| compound | case | theory | remark | ε∞ perpendicular to c | optical dielectric constant along the c-axis |
|---|---|---|---|---|---|
| calcium- and hafnium-codoped wurtzite AlN, with 8.33% and 8.33% of cation sites occupied, respectively | (0001) film, 0% biaxial strain, one Al₄₀Ca₄Hf₄N₄₈ SQS | LDA | the same calculation in r2SCAN+rVV10 missed its lab check | 4.94 | 5.21 |
| magnesium- and tungsten-codoped wurtzite AlN, with 25% and 8.33% of cation sites occupied, respectively | fully relaxed, single Al₃₂Mg₁₂W₄N₄₈ SQS | r2SCAN | the same calculation in r2SCAN+rVV10 missed its lab check | 4.94 | 5.17 |
| wurtzite Al₀.₆₇Sc₀.₃₃N with 2.08% of the anions replaced by As | fully relaxed, single Al₃₂Sc₁₆N₄₇As SQS | r2SCAN | the same calculation in r2SCAN+rVV10 missed its lab check | 5.08 | 5.37 |
| calcium- and titanium-codoped wurtzite AlN, with 8.33% and 8.33% of cation sites occupied, respectively | (0001) film, +3% biaxial strain, one Al₄₀Ca₄Ti₄N₄₈ SQS | LDA | the same calculation in r2SCAN+rVV10 missed its lab check | 5.17 | 5.50 |
| wurtzite Al₀.₈₃Sc₀.₁₇N alloyed with In at 2.08% of the cation sites | fully relaxed, single Al₃₉Sc₈InN₄₈ SQS | PBEsol | the same calculation in r2SCAN+rVV10 missed its lab check | 5.04 | 5.30 |
| wurtzite GaN with Zn on 8.33% of the cation sites and Hf on 8.33% of the cation sites | (0001) film at -2% biaxial strain, one quasi-random Ga40Zn4Hf4N48 cell | PBEsol | the same calculation in r2SCAN+rVV10 missed its lab check | 6.07 | 6.45 |
| wurtzite GaN with Sc on 41.7% of the cation sites, with the dopants confined to every second basal plane | stress-free, Ga28Sc20N48 cell | r2SCAN+rVV10 | this method missed its lab check | 5.99 | 5.89 |
| Al₀.₇₅Sc₀.₂₅N (wurtzite), O content 6.25% of anion sites, compensating cation vacancies 2.08% of cation sites | (0001) film, -3% biaxial strain, one Al₃₅Sc₁₂N₄₅O₃ SQS | r2SCAN | the same calculation in r2SCAN+rVV10 missed its lab check | 4.62 | 4.78 |
| wurtzite Al₀.₇₅Sc₀.₂₅N with 2.08% Hf on the cation sublattice and 2.08% C on the anion sublattice | fully relaxed, single Al₃₅Sc₁₂HfCN₄₇ SQS | r2SCAN+rVV10 | this method missed its lab check | 4.90 | 5.18 |
| strontium- and hafnium-codoped wurtzite GaN, with 4.17% and 4.17% of cation sites occupied, respectively | fully relaxed, single Ga₄₄Sr₂Hf₂N₄₈ SQS | PBEsol | the same calculation in r2SCAN+rVV10 missed its lab check | 6.07 | 6.29 |
| wurtzite Ga0.75Sc0.25N with La on 2.08% of the cation sites | stress-free, one quasi-random Ga35Sc12LaN48 cell | HSE06 | the same calculation in r2SCAN+rVV10 missed its lab check | 5.39 | 5.51 |
| zinc- and niobium-codoped wurtzite GaN, with 25% and 12.5% of cation sites occupied, respectively | fully relaxed, single Ga₃₀Zn₁₂Nb₆N₄₈ SQS | LDA | the same calculation in r2SCAN+rVV10 missed its lab check | 6.82 | 7.32 |
| beryllium- and hafnium-codoped wurtzite AlN, with 4.17% and 4.17% of cation sites occupied, respectively | fully relaxed, single Al₄₄Be₂Hf₂N₄₈ SQS | r2SCAN | the same calculation in r2SCAN+rVV10 missed its lab check | 4.33 | 4.54 |
| zinc- and tin-codoped wurtzite AlN, with 25% and 25% of cation sites occupied, respectively | fully relaxed, single Al₂₄Zn₁₂Sn₁₂N₄₈ SQS | r2SCAN | the same calculation in r2SCAN+rVV10 missed its lab check | 5.53 | 5.79 |
| wurtzite AlN alloyed with Sc at 25% of the cation sites | (0001) film, +1% biaxial strain, one Al₃₆Sc₁₂N₄₈ SQS | LDA | the same calculation in r2SCAN+rVV10 missed its lab check | 5.16 | 5.45 |
| wurtzite AlN with Mg on 16.7% of the cation sites and Si on 16.7% of the cation sites | (0001) film at -3% biaxial strain, one quasi-random Al32Mg8Si8N48 cell | PBEsol | the same calculation in r2SCAN+rVV10 missed its lab check | 4.54 | 4.85 |
| wurtzite Al₀.₆₇Sc₀.₃₃N alloyed with Lu at 4.17% of the cation sites | fully relaxed, single Al₃₀Sc₁₆Lu₂N₄₈ SQS | PBEsol | the same calculation in r2SCAN+rVV10 missed its lab check | 5.52 | 5.83 |
| magnesium- and zirconium-codoped wurtzite Al₀.₇₅Sc₀.₂₅N, with 8.33% and 8.33% of cation sites occupied, respectively | fully relaxed, single Al₂₈Sc₁₂Zr₄Mg₄N₄₈ SQS | HSE06 | the same calculation in r2SCAN+rVV10 missed its lab check | 4.86 | 5.12 |
| calcium- and silicon-codoped wurtzite AlN, with 8.33% and 8.33% of cation sites occupied, respectively | (0001) film, -1% biaxial strain, one Al₄₀Ca₄Si₄N₄₈ SQS | r2SCAN | the same calculation in r2SCAN+rVV10 missed its lab check | 4.31 | 4.51 |
| wurtzite ZnO with Be on 8.33% of the cation sites | (0001) film at -2% biaxial strain, one quasi-random Zn44Be4O48 cell | PBEsol | the same calculation in r2SCAN+rVV10 missed its lab check | 4.81 | 4.99 |
| wurtzite AlN alloyed with In at 16.7% of the cation sites | (0001) film, +3% biaxial strain, one Al₄₀In₈N₄₈ SQS | PBEsol | the same calculation in r2SCAN+rVV10 missed its lab check | 5.12 | 5.31 |
| magnesium- and zirconium-codoped wurtzite GaN, with 16.7% and 16.7% of cation sites occupied, respectively | (0001) film, +2% biaxial strain, one Ga₃₂Mg₈Zr₈N₄₈ SQS | LDA | the same calculation in r2SCAN+rVV10 missed its lab check | 6.27 | 6.43 |
| wurtzite AlN with Sc on 20.8% of the cation sites | stress-free, one quasi-random Al38Sc10N48 cell | HSE06 | the same calculation in r2SCAN+rVV10 missed its lab check | 4.52 | 4.71 |
| magnesium- and tantalum-codoped wurtzite AlN, with 25% and 12.5% of cation sites occupied, respectively | fully relaxed, single Al₃₀Mg₁₂Ta₆N₄₈ SQS | r2SCAN | the same calculation in r2SCAN+rVV10 missed its lab check | 4.73 | 5.07 |
| wurtzite GaN with 4.17% of the anions replaced by P | Ga₄₈P₂N₄₆ supercell, cell shape and volume relaxed to zero stress | LDA | the same calculation in r2SCAN+rVV10 missed its lab check | 5.93 | 6.18 |
| wurtzite AlN with Mg on 4.17% of the cation sites and Ge on 4.17% of the cation sites | stress-free, one quasi-random Al44Mg2Ge2N48 cell | LDA | the same calculation in r2SCAN+rVV10 missed its lab check | 4.51 | 4.72 |
| wurtzite ZnO alloyed with Be at 25% of the cation sites | (0001) film, 0% biaxial strain, one Zn₃₆Be₁₂O₄₈ SQS | r2SCAN+rVV10 | this method missed its lab check | 3.87 | 3.95 |
| wurtzite Al₀.₇₅Sc₀.₂₅N alloyed with B at 8.33% of the cation sites | (0001) film, +2% biaxial strain, one Al₃₂Sc₁₂B₄N₄₈ SQS | PBEsol | the same calculation in r2SCAN+rVV10 missed its lab check | 5.38 | 5.63 |
| magnesium- and molybdenum-codoped wurtzite GaN, with 25% and 8.33% of cation sites occupied, respectively | fully relaxed, single Ga₃₂Mg₁₂Mo₄N₄₈ SQS | HSE06 | the same calculation in r2SCAN+rVV10 missed its lab check | 5.42 | 5.59 |
| wurtzite Al0.67Sc0.33N with La on 12.5% of the cation sites | stress-free, one quasi-random Al26Sc16La6N48 cell | r2SCAN+rVV10 | this method missed its lab check | 5.63 | 5.78 |
| magnesium- and titanium-codoped wurtzite AlN, with 8.33% and 8.33% of cation sites occupied, respectively | (0001) film, -2% biaxial strain, one Al₄₀Mg₄Ti₄N₄₈ SQS | r2SCAN | the same calculation in r2SCAN+rVV10 missed its lab check | 4.53 | 4.87 |
| w-Zn₀.₆₇Mg₀.₃₃O with 2.08% Ti and 2.08% compensating vacancies on the cation sublattice | fully relaxed, single Zn₃₀Mg₁₆TiO₄₈ SQS | PBEsol | the same calculation in r2SCAN+rVV10 missed its lab check | 4.06 | 4.16 |